Calculated properties

## gas-phase reaction Ge(NHMe)4 → GeH(NHMe)3 + HN=CH2
transition-state theory on ωB97M-V//PBE0-D3(BJ) results
remark: not checked against measurements
log10 of the high-pressure rate constant in s⁻¹ (200 °C): -21.5
log10 of the high-pressure rate constant in s⁻¹ (300 °C): -15.5
log10 of the high-pressure rate constant in s⁻¹ (400 °C): -11.3

## gas-phase reaction BMe2(NHMe) → BHMe2 + HN=CH2
transition-state theory on ωB97M-V//PBE0-D3(BJ) results
remark: not checked against measurements
log10 of the high-pressure rate constant in s⁻¹ (200 °C): -15.7
log10 of the high-pressure rate constant in s⁻¹ (300 °C): -10.7
log10 of the high-pressure rate constant in s⁻¹ (400 °C): -7.1

## gas-phase reaction Zr(nPr)(OMe)3 → ZrH(OMe)3 + propene
transition-state theory on CCSD(T)//PBE0-D3(BJ) results
remark: not checked against measurements
log10 of the high-pressure rate constant in s⁻¹ (200 °C): -1.8
log10 of the high-pressure rate constant in s⁻¹ (300 °C): 0.8
log10 of the high-pressure rate constant in s⁻¹ (400 °C): 2.7

## gas-phase reaction Ti(NMe2)3(OtBu) → Ti(NMe2)3(OH) + Me2C=CH2
transition-state theory on CCSD(T)//ωB97M-V results
remark: not checked against measurements
log10 of the high-pressure rate constant in s⁻¹ (200 °C): -15.1
log10 of the high-pressure rate constant in s⁻¹ (300 °C): -10.0
log10 of the high-pressure rate constant in s⁻¹ (400 °C): -6.5

## gas-phase reaction ZnMe(NHiPr) → ZnHMe + HN=CMe2
transition-state theory on ωB97M(2)//PBE0-D3(BJ) results
remark: not checked against measurements
log10 of the high-pressure rate constant in s⁻¹ (200 °C): -5.6
log10 of the high-pressure rate constant in s⁻¹ (300 °C): -2.4
log10 of the high-pressure rate constant in s⁻¹ (400 °C): -0.1

## gas-phase reaction Lu(NEtMe)3 → LuH(NEtMe)2 + MeN=CHMe
transition-state theory on ωB97M-V//PBE0-D3(BJ) results
remark: not checked against measurements; the saddle lies below the separated products
log10 of the high-pressure rate constant in s⁻¹ (200 °C): 1.2
log10 of the high-pressure rate constant in s⁻¹ (300 °C): 4.6
log10 of the high-pressure rate constant in s⁻¹ (400 °C): 7.0

## gas-phase reaction AsH2(NiPr2) → AsH2(NHiPr) + propene
transition-state theory on r2SCAN-D4//PBE0-D3(BJ) results
remark: not checked against measurements
log10 of the high-pressure rate constant in s⁻¹ (200 °C): -14.1
log10 of the high-pressure rate constant in s⁻¹ (300 °C): -9.3
log10 of the high-pressure rate constant in s⁻¹ (400 °C): -5.9

## gas-phase reaction TeH(vinyl) → TeH2 + C2H2
transition-state theory on ωB97M(2)//PBE0-D3(BJ) results
remark: not checked against measurements
log10 of the high-pressure rate constant in s⁻¹ (200 °C): -14.1
log10 of the high-pressure rate constant in s⁻¹ (300 °C): -9.0
log10 of the high-pressure rate constant in s⁻¹ (400 °C): -5.5